Compound, Symmetry, Case, Method, ρ [g/cm³], Mean nearest-neighbor separation [angstrom], Shortest Mn nearest-neighbour distance [angstrom], Longest Mn–X distance (X = first-shell neighbor) [angstrom], ε_zz (z normal to the (001) plane) [%]
MoMnFeZn, "F-43m, no. 216", -4.5% biaxial strain in the (001) plane, GGA-PBEsol, 9.177, 2.533, 2.533, 2.533, 11.30